Computed values

crystal; space group; case; theory; energy relative to the unstrained structure [meV/atom]; mean in-plane normal stress in the tension-positive convention [GPa]
SrCaTiMnO₆; Pmmm; -1.5% (001) biaxial strain; PET-OMat-S (machine-learned potential); 5.585; -5.285